DFT results

r²SCAN run on Cr2Tl (I4/mmm), neutral Tl vacancy, 27-atom cell finished: electronic DOS in a window of about ±0.4 eV centered on the Fermi energy = 0.843 states/eV per atom
PBEsol run on filled skutterudite NaFe4Sb12, neutral Sb vacancy, 34-atom cell finished: electronic DOS in a window of about ±0.4 eV centered on the Fermi energy = 0.754 states/eV per atom, DOS spin polarization near EF = -26.90 %, total magnetization of the cell = 3.108 μB, maximum local spin moment = 0.970 μB
PBEsol run on YCo4Si (P-6m2), Bi substitutional on Si, 25% Bi finished: electronic DOS in a window of about ±0.4 eV centered on the Fermi energy = 1.192 states/eV per atom, DOS spin polarization near EF = -54.24 %, total magnetization of the cell = 15.88 μB, maximum local spin moment = 1.491 μB
PBE run on TaCu (R-3m), neutral Ta vacancy, 32-atom cell finished: electronic DOS in a window of about ±0.4 eV centered on the Fermi energy = 0.775 states/eV per atom